According to r2SCAN+U, CuMg₃₀TiO₃₂ (P4/mmm) has a formation energy from the elements of -2.97 eV per atom. According to r2SCAN, SrCuPuO5 (C2/c) has a formation energy from the elements of -2.33 eV per atom. At the r2SCAN+U level, CaPuO2Br (P21/m) shows a formation energy from the elements of -3.09 eV per atom. According to r2SCAN+U, Rb₂Ca₂NpO₆ (C2/m) has a formation energy from the elements of -2.85 eV per atom.